| Crystal | Space group | Method | Result |
|---|---|---|---|
| Au₃NaCs₄ | Pmm2 | r²SCAN | Cs 5p electron count per atom (filled states) 6.0; cesium 5p band centre (filled states only, Fermi level at zero) -10.45 eV; Au 5d electron count per atom (filled states) 9.9; gold 5d band centre (filled states only, Fermi level at zero) -3.80 eV |
| Bi₆PdRh | C2/m | r2SCAN+rVV10 | Rh 4d electron count per atom (filled states) 8.4; rhodium 4d band centre (filled states only, Fermi level at zero) -2.70 eV; Pd 4d electron count per atom (filled states) 9.2; palladium 4d band centre (filled states only, Fermi level at zero) -3.74 eV; Bi 6s electron count per atom (filled states) 1.8; bismuth 6s band centre (filled states only, Fermi level at zero) -11.09 eV |
| C14H7N4O12Rb | P-1 | r2SCAN+rVV10 | N 2p electron count per atom (filled states) 1.8; VBM-referenced center of mass of the occupied N 2p partial DOS -7.69 eV; H 1s electron count per atom (filled states) 0.6; VBM-referenced center of mass of the occupied H 1s partial DOS -5.85 eV |
| ZnCu₂PdSc₄ | R3̄m | r²SCAN | Sc 3d electron count per atom (filled states) 1.9; scandium 3d band centre (filled states only, Fermi level at zero) -1.93 eV; Pd 4d electron count per atom (filled states) 9.3; palladium 4d band centre (filled states only, Fermi level at zero) -3.82 eV; Cu 3d electron count per atom (filled states) 9.7; copper 3d band centre (filled states only, Fermi level at zero) -3.27 eV |